Formula & Theory & Result \\
\hline
fourfold-coordinated vacancy adjacent to one Mg dopant in polar HfO$_2$ at Δμ(O) = −2 eV & VASP (HSE06 single points, Freysoldt) & first-electron trap depth 1.92 eV; lattice relaxation energy for the first electron 1.30 eV \\
fourfold-coordinated vacancy adjacent to Zr in Y$_2$O$_3$ at Δμ(O) = −4 eV & our DFT code (r²SCAN, Freysoldt) & first-electron trap depth 2.62 eV; lattice relaxation energy for the first electron 1.01 eV; effective correlation energy U 0.919 eV; binding energy E$_{bind}$ -0.552 eV \\